According to r2SCAN+U, Ag₂CuZnF₆ [No. 14] has an E above hull of 5 meV per atom and a ρ of 6.14 g/cm³. At the r2SCAN level, Sr₉Sn₃O₂ [No. 164] shows an E above hull of 49 meV per atom, a cohesive energy of 3.58 eV per atom, a ρ of 4.57 g/cm³ and an energy of formation including the spin-orbit interaction of -1.325 eV per atom.